Simulation summary

r2SCAN predicts that Sc5InN6 (C2/m) has a mean distance from Sc to its 6 nearest neighbours of 2.261 Å.
r2SCAN gives a lead substitutional on indium in ScInAl2N4 (I-4) (1 in 4) a lattice constant a of 4.728 Å, a lattice constant c of 9.096 Å, a mean distance from the doped site to its 4 nearest neighbours of 2.307 Å and a change in volume per atom of 1.568 %.
Experiment gives undoped Cu2ZnGeSe4 (phase not stated) a band gap of 1.6 eV (direct). PBE predicts that a magnesium substitutional on copper in stannite-type copper zinc germanium selenide (1 in 8) has a calculated widest gap near the Fermi level of 0.436 eV and a calculated gap between filled and empty levels of 0.000 eV.
LDA gives the (11-20) surface of alpha-AgGaO2 (R-3m) (9.0 Å film) an ionization potential of 5.67 eV.
PBE predicts that the (010) surface of AgCuAl2 (Cm) (8.9 Å film) has a mean distance to the nearest neighbour of 2.593 Å, a distance between the film's outermost nuclei of 7.589 Å and a shortest distance between two atoms of 2.485 Å.
PBE+D3(BJ) predicts that the (010) surface plane of Mg5ZnO6 (Cmmm) (19.0 Å film) has an electron affinity of 1.70 eV.
r2SCAN gives the (11-20) surface plane of Al4P3Sb (R3m) (4.0 Å film) (remark: doubtful: it includes the strain energy of another functional's geometry) a surface energy of 0.65 J/m².
rSCAN gives Li6VBr7Cl (I4mm) (remark: doubtful: it includes the strain energy of another functional's geometry) an energy of mixing from Li6VCl8 and Li6VBr8 in the Fm-3m structure of 4.446 meV/atom.
When Co (Fm-3m) is measured, the mean surface energy is 1.95 J/m² (solid-vapour, near melting point). CHGNet 0.3.0 (machine-learned potential) gives the (111) surface plane of beta-cobalt (16.0 Å film) a surface energy of 1.34 J/m².
PBEsol predicts that a film with its surfaces parallel to the (001) planes of titanium digermanide (about 11 Å thick) has a work function of 4.12 eV.
PBE gives the (110) surface of TaCo2Ag (Fm-3m) (4.3 Å film) (remark: doubtful) a density of states within about 0.2 eV of the Fermi level of 1.010 states/eV per atom.
PBEsol predicts that a manganese substitutional on lithium in CsLi2Cl3 (Cmcm) (1 in 8) has a substitution energy of 4.13 eV.